{"compound": "orthorhombic HfNb2C2", "space_group": "Immm", "system": "neutral C vacancy (VC), under carbon-rich conditions", "method": "DFT-r2SCAN", "formation energy [eV]": 2.60}
{"compound": "brannerite-type MnV2O6", "space_group": "C2/m", "system": "(010) surface, ending in MnV2O6 over MnV2O6", "method": "r²SCAN+U", "Mn magnetic moment (topmost sites, within atomic spheres) [μB]": 4.14}
{"compound": "B1 barium telluride", "system": "La incorporated on the Ba sublattice (LaBa)", "method": "r²SCAN+rVV10 with HSE06 band edges", "E(+/0) - E_VBM [eV]": 2.26, "E_CBM - E(+/0) [eV]": 0.04}
{"compound": "BN", "system": "S migration by the interstitial mechanism, hexagonal, charge 0", "method": "CCSD(T) embedded in RPA+", "remark": "this method missed its lab check", "E_mig (within the (0 0 1) plane) [eV]": 0.14}